VTiNa4F10 [No. 12] | MACE-MPA-0 (machine-learned potential) | volume 14.7 Å³/atom
Ni4Pt3Si [No. 123], at a pressure of 9 GPa | r2SCAN | net moment 0.30 μB/atom
Sc2SSe2 [No. 12] | r2SCAN | computed band gap 1.02 eV
MgSn2O3 [No. 31], under biaxial strain of +2% in the (001) plane, other dimensions fixed | HSE06 | onset of strong absorption (10 per μm) 2.571 eV | reflectance at 589 nm 18.84 % | refractive index at 589 nm 2.534 | extinction coefficient at 589 nm 0.000 | refractive index at 193 nm 1.711 | extinction coefficient at 193 nm 0.863
D022 Al3Zr | r2SCAN | density of states within about 0.2 eV of the Fermi level 0.320 states/eV per atom | mean Fermi velocity 6.405 10⁵ m/s | shear modulus (Hill average) 90.91 GPa | Young's modulus (Hill average) 213.8 GPa | elastic constant C11 200.4 GPa | elastic constant C12 91.93 GPa; vs experimental value: Al3Zr (tetragonal, I4/mmm): Young's modulus = 196 GPa
SnNiCu2 [No. 123], [110] axis strained uniaxially by -3% | r2SCAN | mean transverse strain 0.936 %
Ti2Au3 [Cmcm] | optB88-vdW | density of states within about 0.2 eV of the Fermi level 0.676 states/eV per atom | spin polarisation near the Fermi level 26.69 % | largest spin moment on one atom 0.660 μB
Cu2Pt2Co [No. 164] | EAM (force field) | volume 12.6 Å³/atom
ordered Hf0.75Zr0.25S2 [No. 12] | HSE06+D3 | computed band gap 1.80 eV
TiSiGe [No. 38], under biaxial strain of +1.5% in the (010) plane | HSE06 | computed band gap 0.00 eV
PbLi2MgS4 [No. 121] | r2SCAN (remark: without LO-TO splitting) | top optical phonon 373 cm-1
Cu2Sr2O5 [No. 55], [001] axis strained uniaxially by -3% | r²SCAN+D3(BJ) | volume 12.0 Å³/atom
Co5Ge3 [No. 65], under biaxial strain of +2.4% in the (010) plane, other dimensions fixed | r2SCAN | net moment 0.30 μB/atom
CaMnO2 [P4/mmm] | MACE-MPA-0 (machine-learned potential) (remark: not the ground state) | volume 13.2 Å³/atom
Cu2Au3Ba [No. 191] | MACE-MPA-0 (machine-learned potential) (remark: without LO-TO splitting) | top optical phonon 188 cm-1
Rh2TiGe [Fm-3m] | r2SCAN | computed band gap 0.00 eV
ordered Hf0.5Zr0.5NbGa [No. 129] | LDA (remark: doubtful: it includes the strain energy of another functional's geometry) | energy of formation -0.43 eV/atom
Al5Cr2V2 [No. 71], under biaxial strain of +2% in the (001) plane | r2SCAN | density of states within about 0.2 eV of the Fermi level 0.567 states/eV per atom | spin polarisation near the Fermi level -39.44 % | largest spin moment on one atom 3.304 μB | energy relative to the unstrained cell 12.35 meV/atom | mean in-plane stress, positive in tension 4.202 GPa
InZr4Hf [No. 123] | r2SCAN | bulk modulus 96 GPa
Co5Ca [No. 191] | MGGAC (remark: doubtful: the cells may be in different spin or electronic states, so their differences needn't come from the stated change) | density of states within about 0.2 eV of the Fermi level 0.804 states/eV per atom | spin polarisation near the Fermi level -72.76 % | largest spin moment on one atom 1.900 μB
Al2Ni5U [No. 139] | HISS | net moment 0.26 μB/atom
Ni4RuCo3Si4 [No. 2], under biaxial strain of +1% in the (100) plane | r2SCAN | volume 11.0 Å³/atom
SnSiO4 [Cc] | GLLB-SC | computed smallest direct gap 6.276 eV
ScZn3AlO6 [R3m] | rigid-ion Morse (force field) | volume 11.0 Å³/atom